Computed values

According to r2SCAN+rVV10, the removal of one surface atom as SiF4(g) on originally adsorbate-free Si(100) with buckled dimer rows in p(2×2) order, with 3.4 F nm⁻² added by adsorption (1.18 nm² surface cell) (remark: not checked against measurements; an upper bound) has a removal energy at the easiest site found, with any ligands taken from the surface of 4.25 eV.